Simulation summary

[PBEsol (partly with r²SCAN force constants) + T-matrix and Boltzmann transport] 4H-silicon carbide, Se incorporated on the C sublattice (Se_C), polytype 4H, site C_h, defect charge q = 0, directional avg. (remark: the same calculation in r2SCAN missed its lab check; rough, as it's largely extrapolated to long waves; from a small supercell, whose images affect the defect strongly): lattice thermal conductivity at 300 K (1e21 defects/cm³) = 58.5 W/(m K)
[PBEsol (partly with r²SCAN force constants) + T-matrix and Boltzmann transport] wurtzite GaN (P63mc), K on Ga's site, charge -2, no free-carrier scattering, 1e20 defects/cm³, averaged over directions (remark: the same calculation in r2SCAN missed its lab check on dopants that give free carriers; the defect's scattering is probably a little low): lattice thermal conductivity at 300 K (with only the defect's force-constant change) = 84.0 W/(m K)
[PBEsol (partly with r²SCAN force constants) + T-matrix and Boltzmann transport] magnesia (Fm3̄m, no. 225), Y incorporated on the Mg sublattice (Y_Mg), N_defect = 1e20 cm^-3, charge state +1, free-carrier scattering omitted (remark: the same calculation in r2SCAN missed its lab check on dopants that give free carriers; the defect's scattering is probably a little low): lattice thermal conductivity at 300 K (free paths limited by boundaries to 20 nm) = 16.2 W/(m K), lattice thermal conductivity at 300 K (free paths limited by boundaries to 100 nm) = 24.4 W/(m K), lattice thermal conductivity at 300 K (free paths limited by boundaries to 1000 nm) = 32.0 W/(m K)
[PBEsol (partly with r²SCAN force constants) + T-matrix and Boltzmann transport] indium gallium zinc oxide (R3m, no. 160), Ti incorporated on the In sublattice (Ti_In), ordered structure, +1 charge state, defect concentration 1×10²⁰ cm⁻³, electron-phonon scattering neglected (remark: the same calculation in r2SCAN missed its lab check on dopants that give free carriers; the defect's scattering is probably a little low; the change in the bonds probably reaches beyond the atoms calculated; the real, disordered material conducts heat much less well): lattice thermal conductivity at 300 K (perpendicular to c) = 22.5 W/(m K), lattice thermal conductivity at 300 K (along c) = 17.2 W/(m K)
[PBEsol (partly with r²SCAN force constants) + T-matrix and Boltzmann transport] sapphire (aluminium oxide), Zn interstitial (Znᵢ), N_defect = 1e20 cm^-3, charge state +2, free-carrier scattering omitted (remark: the same calculation in r2SCAN missed its lab check on dopants that give free carriers; the defect's scattering is probably a little low): lattice thermal conductivity at 300 K (perpendicular to c) = 26.9 W/(m K), lattice thermal conductivity at 300 K (along c) = 27.6 W/(m K)
[HSE06 (partly with r²SCAN force constants) + T-matrix and Boltzmann transport] wurtzite aluminum nitride (P6₃mc, no. 186), Ti incorporated on the Al sublattice (Ti_Al), charge state +1, free-carrier scattering neglected, defect concentration 1 × 10²⁰ cm⁻³, directionally averaged (remark: the same calculation in r2SCAN missed its lab check on dopants that give free carriers; the defect's scattering is probably a little low): lattice thermal conductivity at 300 K (with only the defect's force-constant change) = 289 W/(m K)